{"compound": "rhombohedral Hf1 O3 Sr1", "space_group": "R-3c, no. 167", "method": "MACE-MPA-0 (machine-learned potential)", "volume [Å³/atom]": 14.0}